Au2Cu2Sn [I4mm] / HSE06 / formation energy -0.03 eV/atom
ScNbO4 [I41/a] / WC (remark: doubtful: it includes the strain energy of another functional's geometry) / formation energy -3.19 eV/atom
BeAg2GeTe4 [I-42m] / MACE-MPA-0 (machine-learned potential) / formation energy -0.15 eV/atom
Mo3Cu2Al3 [P3m1] / HSE06 (remark: doubtful: it includes the strain energy of another functional's geometry) / formation energy 0.08 eV/atom
Cu2MnTiS2Se2 [Fmm2] / PET-OMat-S+D3(BJ) (machine-learned potential) (remark: not the ground state) / formation energy -0.63 eV/atom
HfCo3Al2 [P4/mmm] / r2SCAN / formation energy -0.40 eV/atom
WNi4Al3 [I4/mmm] / r2SCAN / formation energy -0.40 eV/atom
Mg3HgSe4 [Cmmm] / r2SCAN / formation energy -1.07 eV/atom
AgB [P-3m1] / SevenNet-l3i5 (machine-learned potential) / formation energy 0.37 eV/atom
Ba5CaSr3Mg3 [Cmm2] / r2SCAN / formation energy -0.02 eV/atom
In2SnSi3O11 [P1] / MS1 (remark: doubtful: it includes the strain energy of another functional's geometry) / formation energy -2.14 eV/atom
Y3TiN4 [Cmmm] / PET-OMat-S (machine-learned potential) / formation energy -1.68 eV/atom
CaAlGeH [P3m1] / r2SCAN / formation energy -0.55 eV/atom
SrMgCu2Ge2 [P-3m1] / PET-OMAD-S (machine-learned potential) / formation energy -0.38 eV/atom
Ag2GeTe2O [Cmc21] / MACE-MPA-0 (machine-learned potential) / formation energy -0.45 eV/atom
BeCu2GeSeS3 [Cm] / PBEsol / formation energy -0.49 eV/atom
BeCu2SnTe4 [I-4] / PBEsol+D3(BJ) / formation energy -0.09 eV/atom
Ca3AgGa2 [P4/mmm] / r2SCAN / formation energy -0.42 eV/atom
ZrRhAl5 [P4/mmm] / rVV10 / formation energy -0.60 eV/atom
Heusler TiPd2Sn [Fm-3m] / r2SCAN / formation energy -0.62 eV/atom
CrMo [Fd-3m] / PBEsol / formation energy 0.09 eV/atom
Zr2Sn2PtS10 [P-3m1] / HSE06 (remark: doubtful: it includes the strain energy of another functional's geometry) / formation energy -0.95 eV/atom
Hg4SSe2Te [C2/m] / LDA (remark: doubtful: it includes the strain energy of another functional's geometry) / formation energy -0.09 eV/atom
Ta2NbW5 [P-4m2] / r2SCAN / formation energy -0.08 eV/atom
LaRuIn5 [P4/mmm] / PET-MAD-S 1.6 (machine-learned potential) / formation energy -0.46 eV/atom
InGaB2Sb4 [Amm2] / r2SCAN+SOC / formation energy 0.27 eV/atom
NaAgSe [F-43m] / PET-OMat-S (machine-learned potential) / formation energy -0.58 eV/atom
Hf2FeCu [Fm-3m] / r2SCAN+rVV10 / formation energy -0.12 eV/atom
FrBiCl6 [R-3] / r2SCAN / formation energy -1.13 eV/atom
CdSn2Br6 [C2/m] / HSE06 (remark: doubtful: it includes the strain energy of another functional's geometry) / formation energy -0.90 eV/atom
Zn2VO4 [Fd-3m] / PBEsol / formation energy -1.78 eV/atom
LaLuCu2O2S2 [P4mm] / rSCAN (remark: doubtful: it includes the strain energy of another functional's geometry) / formation energy -2.21 eV/atom